crystal & space group & system & theory & remark & result & experiment \\
\hline
NaTiSi2O6 & C2/c & - & r2SCAN & the magnetic order is undecided & net spin moment 0.1 μ_B/atom & - \\
CsBaPtAu2 & Cmcm & - & r2SCAN & - & average volume per atom 32 Å³/atom & - \\
Ba2YCu3O7 & Pmmm & (012) surface & r2SCAN & - & surface energy 1.0 J/m2 & - \\
Rb2V3O8 & P4bm & - & r2SCAN+U & - & average volume per atom 17 Å³/atom & - \\
Sr3Ru4Sn13 & Pm-3n & (211) surface & r2SCAN & - & surface energy 1.0 J/m2 & - \\
orthorhombic SrSnO3 & Pnma & - & HSE06 & - & calculated energy gap 3.5 eV & band gap 4.27 eV (orthorhombic perovskite, indirect) \\
Pd2AuAl & P4/mmm & (001) surface, another cut & r2SCAN & - & vacuum work function 4.9 eV & - \\
LaYV2O6 & P21/m & - & r2SCAN & - & incompressibility 188 GPa & - \\
aluminum phosphide & Pbca & gap: HSE06, wavelength: 589, thickness: 500 & r2SCAN & - & calculated Kane energy at the minimum direct band gap 0.00 eV & - \\
Er2Mg11Si & P4/nmm & - & r2SCAN & - & incompressibility 46 GPa & - \\
VAl4 & C2/m & - & r2SCAN & - & percentage of total facet area from the dominant form in the equilibrium morphology 46 %; equilibrium crystal shape (ECS) flatness 1.54 & - \\
Ag3InF6 & R3 & - & r2SCAN+rVV10 & - & electron effective mass m* 0.45 m_e & - \\